First-principles data

scalar-relativistic MP2 predicts that a free pair of neutral aluminum and cobalt atoms (energies in the center-of-mass system, collision at zero impact parameter, lowest state found) (remark: not checked against measurements; less sure, as one determinant describes the pair poorly; far from CCSD(T), as second order isn't enough) has a minimum approach distance at an energy of 30 eV of 1.109 Å.
RPBE//rev-vdW-DF2 predicts that the reaction CH3CH* → CH2CH* + H* on Si-terminated IrSi(011) (axes b < a < c) (remark: not checked against measurements) has a surface reaction energy ΔE, each adsorbate in its own cell of 0.20 eV.
r²SCAN+rVV10 gives the reaction Zr(acac)2* + Hacac(g) → Zr(acac)3* + H* (on O) at a top Zr atom (originally bonded to 6 O) on clean (1̄11)-oriented slab of monoclinic ZrO₂ (lateral cell area of 1.33 nm²) (remark: not checked against measurements; a state may be metastable; crowded by its periodic images; the last uptake includes an O atom's return to its site) a reaction energy of the ligand's uptake of -0.47 eV.
transition-state theory on optB88-vdW//r²SCAN+rVV10 gives the reaction O-H* + Ru(tmm)(CO)3 → O-Ru(CO)3(tmm·H)* (Ru(tmm)(CO)3 = tricarbonyl(trimethylenemethane)ruthenium) at a full inhibitor layer of (dimethylamino)trimethylsilane (bound by SiMe3(NMe2) + H* → SiC3H9* + C2H7N; 3.0 per nm²), less one molecule per cell, on hydroxylated m-ZrO₂(1̄11) with 4.5 bridging OH/nm² (supercell area 1.33 nm², p_gas = 10 Pa) (remark: not checked against measurements; the product can fall back, so it assumes a further step that takes 1 s; with estimated vibrations) a common logarithm of the net per-site reaction rate in s⁻¹ at 150 °C, competition from other reactions ignored of -11.4, a common logarithm of the net per-site reaction rate in s⁻¹ at 250 °C, competition from other reactions ignored of -11.8 and a common logarithm of the net per-site reaction rate in s⁻¹ at 350 °C, competition from other reactions ignored of -12.1.
ωB97M-V//ωB97X-D3(BJ) gives gaseous InMeCl (name: chloro(methyl)indium) (remark: not checked against measurements) a VIE of 7.97 eV, an adiabatic ionisation potential (AIP) of 6.92 eV, a VEA of 1.67 eV, an EA (adiabatic) of 2.11 eV and a vertical detachment energy of the anion of 2.37 eV.
RPBE + a Boltzmann size-effect model predicts that L12 Zn₃Nb (space group No. 221) (orientation-averaged, single crystal, diffuse surface scattering (p = 0)) (remark: not checked against measurements; its bulk resistivity comes from a calculation that missed its lab check) has a thin-film resistivity at 295 K and 5 nm thickness of 26.7 μΩ·cm, a thin-film resistivity at 295 K and 10 nm thickness of 19.8 μΩ·cm, a thin-film resistivity at 295 K and 20 nm thickness of 16.0 μΩ·cm and a thin-film resistivity at 295 K and 50 nm thickness of 13.7 μΩ·cm.
r2SCAN meta-GGA predicts that an O atom (bonded to 2 In and 2 Zn; 3.70 Å from the defect) at interstitial H (charge +1; as a hydroxyl; nearest metals Zn at 2.4 Å, In at 2.5 Å, Zn at 2.6 Å, In at 2.7 Å and Zn at 2.7 Å) in amorphous indium zinc oxide with an atomic In:Zn ratio of 1:1 (remark: not checked against measurements; a learned potential made the glass; includes a lasting rearrangement of the glass; without the cell's charged background, about 0.2 eV higher per unit of positive charge; with the core hole its sign may differ) has an O 1s BE shift (initial state only) vs. mean O BE of the defect-free film of 0.19 eV and an initial-state contribution to the O 1s binding energy shift, referenced to the same atom with no defect present of 0.20 eV.
DFT (PBEsol) predicts that the P-F pair (P_Ge–Fᵢ) in germanium (Ge) (at the measured lattice, charge 0, C3v symmetry, local vibrational mode: the highest of 2, 2-fold degenerate) (remark: the cell may be too small) has a harmonic frequency calculated in the 64-atom host supercell with one k-point of 331 1/cm.
LAK predicts that NiAs-type IrSn (space group P63/mmc) (remark: not checked against measurements) has a product of bulk resistivity and electron mean free path for current along a, with constant mean free path of 10.0 ×10⁻¹⁶ Ω m², a ρ₀λ product along c (constant mean free path approximation) of 14.4 ×10⁻¹⁶ Ω m² and a directionally averaged resistivity–mean free path product, constant-λ approximation of 11.2 ×10⁻¹⁶ Ω m².
r2SCAN meta-GGA predicts that O interstitial migration in wolfram (W) (space group No. 229) (rate-limiting transition state for 3D diffusion, O adjacent to 5 W) has a QTAIM atomic charge q(O) of -1.30 e and a V_Bader(O) of 7.7 Å3.
HSE06 hybrid DFT predicts that As migration by the vacancy mechanism in wurtzite GaN (space group P63mc) (path: the lowest for long-range travel, on N's site, paired with a vacancy of N, charge +1) (remark: not checked against measurements) has a diffusion barrier of 4.59 eV.
DD-PBE0 on HSE06 geometries predicts that a substitutional Ag dopant in elemental silicon (Si) (charge 0, spin 1/2, about Cs symmetry, nucleus: Si with 4 Si at 2.34 to 2.36 Å, 6.73 Å from the atom with the most spin, mean of 3 alike) (remark: not the lowest state that a search found; not HSE06's ground state; may be spin-contaminated; sensitive to the k-mesh) has an atomic spin population (Voronoi partitioning) of -0.026 electrons.
binary-encounter-Bethe (BEB) theory on Hartree-Fock orbitals with an ωB97M-V threshold gives gaseous SiEt3 (name: triethylsilicon) (remark: not checked against measurements) a Maxwellian EII rate coefficient at kT_e = 2 eV of 9e-16 m³/s, a Maxwellian EII rate coefficient at kT_e = 3 eV of 5.2e-15 m³/s, a Maxwellian EII rate coefficient at kT_e = 5 eV of 2.9e-14 m³/s and a Maxwellian EII rate coefficient at kT_e = 10 eV of 1.4e-13 m³/s.
HSE06 ΔSCF on r²SCAN geometries predicts that the O-O pair (Oᵢ–Oᵢ) in bixbyite diindium trioxide (space group No. 206) (charge -2, atom: O with 4 In at 2.13 to 2.16 Å and 6 O at 2.55 to 2.64 Å, part of the defect) (remark: such values missed their lab check) has an O 1s core-level shift (CLS) referenced to the ideal bulk crystal of -1.99 eV.
ωB97M-V/SMD//B3LYP-D4 predicts that aqueous-phase Si–Si bond scission by water (aided by H₃PO₄) in the SiH(SiH₃)(OH)-SiH₃ cluster model of Si (3 extra explicit H2O, [etchant] = 1 M, associative pathway) (remark: this method missed its lab check) has an in vacuo electronic energy contribution to the free energy of activation at 25 °C of 24.8 kJ mol⁻¹, an implicit-solvent correction to the activation free energy at 25 °C of 24.4 kJ mol⁻¹, a zero-point energy contribution to the Gibbs free energy of activation at 25 °C of -0.5 kJ mol⁻¹, a thermal enthalpy correction to ΔG‡ (excluding ZPE) at 25 °C of -2.4 kJ mol⁻¹ and an entropy term (-TΔS) of the free energy barrier at 25 °C of 59.4 kJ mol⁻¹.
ωB97M(2)//PBE0-D3(BJ) predicts that the gas-phase reaction PtF2 → PtF + F (remark: not checked against measurements; spin-orbit coupling is treated only roughly) has an enthalpy change for the reaction at 298 K of 423.5 kJ mol⁻¹.
PBE0-D3(BJ)/SMD//B3LYP-D4 predicts that the aqueous cleavage of the Ge-Si bond of GeH2(SiH3)-SiH3 (a cluster model of SiGe) by F⁻ with NH4⁺ (3 further explicit waters, etchant at 1 mol/L, its parts already together, direct path with no adduct) (remark: this method missed its lab check; the change with temperature is unreliable; ωB97M-V's barriers for Ge and SiGe are far above those from measured etch rates) has a lg(k/s⁻¹) per bond from Eyring theory at 80 °C and c(preassociated etchant) = 1 mol/L of -14.4.
a collision-limit estimate on CCSD(T)//PBE0-D3(BJ) gives the gas-phase reaction ZrF2(OH)2 → ZrF(OH)2 + F (remark: not checked against measurements) a log10 of the upper-bound first-order rate constant (s⁻¹) in the high-pressure limit at 200 °C of -54.5, a log10 of the upper-bound first-order rate constant (s⁻¹) in the high-pressure limit at 300 °C of -42.1 and a log10 of the upper-bound first-order rate constant (s⁻¹) in the high-pressure limit at 400 °C of -33.4.
harmonic transition-state theory on optB88-vdW//rev-vdW-DF2 predicts that the reaction NHN* → NH* + N* on Ir(111) (remark: the same calculation in rev-vdW-DF2 missed its lab check on barriers) has a 200 °C forward rate constant, log10(k/s⁻¹) of 0.3, a 300 °C forward rate constant, log10(k/s⁻¹) of 2.6, a 400 °C forward rate constant, log10(k/s⁻¹) of 4.1 and a log10 of the reverse reaction rate per site in s⁻¹ at unit coverages and 300 °C of -7.5.
r²SCAN on r²SCAN+rVV10 geometries predicts that a surface Ru atom (bonded to O and 9 Ru, and to Cl of the adsorbate; 1.1 Å below the adsorbate-free surface's top heavy atom; one of 2 alike) beside reacted WOCl4 (split into Cl3OW (on O and Ru) and Cl (on Ru)) on Ru(0001) slab with an ordered (2×2) overlayer of O adatoms in threefold hcp positions (¼ monolayer) (at a coverage of 0.99/nm²) (remark: other products may be lower) has an initial-state Bader charge of Ru (no core hole) of 0.31 e, a Ru Bader charge (core-hole state, incl. hole charge) of -0.01 e and a spread of the Ru 3d5/2 initial-state shifts across like atoms (highest minus lowest) of 0.05 eV.
transition-state theory with Eckart tunneling on ωB97M-V//ωB97X-D3(BJ) gives the gas-phase protolysis Pt(MeCp)(CH3)3 + HCOOH → Pt(HCOO)(CH3)3 + MeCpH (MeCpH: 1-methylcyclopentadiene) (remark: this method missed its lab check on rates) a base-10 logarithm of the high-pressure-limit probability of reaction per collision at 100 °C of -16.5, a base-10 logarithm of the high-pressure-limit probability of reaction per collision at 200 °C of -14.4, a base-10 logarithm of the high-pressure-limit probability of reaction per collision at 300 °C of -13.0 and a base-10 logarithm of the high-pressure-limit probability of reaction per collision at 400 °C of -12.0.
harmonic transition-state theory on r²SCAN+rVV10//rev-vdW-DF2 predicts that the reaction Mo(CH2CHCH2)Cp(CO)2* → MoCp(CO)2* + CH2CHCH2* on Mo(110) precovered with 4.6 H per nm² (simulation cell of 1.75 nm² in the surface plane) (remark: the same calculation in rev-vdW-DF2 missed its lab check on clean surfaces' barriers; a bond is so stretched that an adsorbate may be little more than its pieces; an adsorbed state may be short-lived; only an estimate, as no saddle converged; may be too fast, as any rise to the separated fragments isn't counted) has a 200 °C forward rate constant, log10(k/s⁻¹) of 10.7, a 300 °C forward rate constant, log10(k/s⁻¹) of 11.0 and a 400 °C forward rate constant, log10(k/s⁻¹) of 11.2.
r²SCAN+rVV10 gives wurtzite Al₀.₆₇Sc₀.₃₃N:Hf with 12.5% cation-site substitution and 4.17% of cation sites vacant for charge compensation (stress-free, Al₂₄Sc₁₆Hf₆N₄₈ SQS supercell, one configuration, monodomain) (remark: not checked against measurements; functionals disagree widely) an e33 of 3.42 C/m².
r2SCAN meta-GGA gives an O atom (bonded to 1 In, 1 Ga and 2 Zn; 3.69 Å from the defect) at an O vacancy holding one H (charge +1; as H on metal; the missing O was bonded to 2 In and 2 Ga; nearest metals Ga at 1.8 Å, In at 2.1 Å, Ga at 2.3 Å, In at 2.5 Å and In at 3.6 Å) in amorphous InGaZnO4 (cooled at 270 K/ps) (remark: such values missed their lab check; a learned potential made the glass) a ¹⁷O quadrupolar coupling constant C_Q of 2.67 MHz and an asymmetry parameter of the nuclear quadrupole interaction of 0.53.
transition-state theory on r²SCAN+rVV10 gives HfCl4 adsorbed on a full inhibitor layer of butanethiol (bound by BuSH + OH* → C4H9S* + H2O; 5.7 per nm²), less one molecule per cell, on OH-terminated wz-CoO(0001), 5.7 bridge-bonded OH per nm², a model for cobalt's native oxide (lateral cell area: 1.40 nm²) (remark: not checked against measurements; with estimated vibrations) an Arrhenius E_a for molecular desorption at 250 °C of 0.94 eV, a log10 of the attempt frequency for molecular desorption in s⁻¹ at 250 °C of 16.8, a lg(k_des/s⁻¹), molecular desorption, T = 150 °C of 5.6, a lg(k_des/s⁻¹), molecular desorption, T = 250 °C of 7.7 and a lg(k_des/s⁻¹), molecular desorption, T = 350 °C of 9.2.
HSE06 hybrid DFT gives N on O's site next to interstitial H in HfSiO4 (space group I41/amd) (charge -1, spin 1/2, about C1 symmetry, nucleus: O with 1 Si at 1.61 Å and 2 Hf at 2.21 Å, 2.21 Å from the atom with the most spin) (remark: this charge is never the stable one) a p-projected spin magnetization within the atom's PAW sphere of -0.001 electrons.
RPBE//rev-vdW-DF2 gives the reaction Ru(OH)* + H* → Ru* + H2O* on Al-terminated RuAl(100) (remark: this method puts whole depositions too far uphill) a surface reaction energy ΔE, each adsorbate in its own cell of 0.57 eV.
HSE06 hybrid DFT predicts that carbon (C) (space group No. 227) has a C self-force constant (same in all directions) of 48.9 eV/Å².
DFT (PBEsol) gives wurtzite GaN doped with 8.33% B on the cation sites (film orientation (0001), biaxial strain +2%, one Ga₄₄B₄N₄₈ SQS, switching path: uniform, via layered hexagonal) (remark: the same calculation in r2SCAN+rVV10 missed its lab check; real films switch at far lower fields) a homogeneous-switching coercive field from the path's steepest slope, forward of 35.4 MV/cm and a backward intrinsic coercive field (maximum-slope estimate from the switching path) of 35.6 MV/cm.
harmonic transition-state theory on optB88-vdW//rev-vdW-DF2 gives the reaction CH3N(CH2)CHCH(CH3)O* → CH3CH(O)CHN(CH2)CH2* + H* on Si-terminated NiSi2(111) (remark: the same calculation in rev-vdW-DF2 missed its lab check on barriers; the barrier may be too low, as DFT didn't follow the whole path) a 200 °C forward rate constant, log10(k/s⁻¹) of 4.4, a 300 °C forward rate constant, log10(k/s⁻¹) of 5.7, a 400 °C forward rate constant, log10(k/s⁻¹) of 6.7 and a log10 of the reverse reaction rate per site in s⁻¹ at unit coverages and 300 °C of 5.4.
scalar-relativistic r²SCAN gives a free pair of neutral carbon and hafnium atoms (lowest-energy state found, classical scattering from the repulsive branch, Hf incident on C at rest, as a function of laboratory energy) (remark: not checked against measurements) a cross-section for nuclear stopping at an energy of 1586 eV of 478 eV Å², a cross-section for nuclear stopping at an energy of 4758 eV of 872 eV Å², a cross-section for nuclear stopping at an energy of 15861 eV of 1450 eV Å² and a cross-section for nuclear stopping at an energy of 47582 eV of 2040 eV Å².
ωB97M-V//ωB97X-D3(BJ) predicts that MoO₂I₂ + SiCl₂ → MoO₂(SiCl₂I)I (insertion, gas phase) (remark: this method missed its lab check on transition metals' reaction enthalpies; a species has a lower, rearranged form) has a molar reaction enthalpy Δ_rH at T = 298 K of -97.2 kJ mol⁻¹, a Gibbs free energy of reaction at 100 °C and 1 bar of -35.7 kJ mol⁻¹, a Gibbs free energy of reaction at 200 °C and 1 bar of -17.9 kJ mol⁻¹, a Gibbs free energy of reaction at 300 °C and 1 bar of -0.1 kJ mol⁻¹ and a Gibbs free energy of reaction at 400 °C and 1 bar of 17.7 kJ mol⁻¹.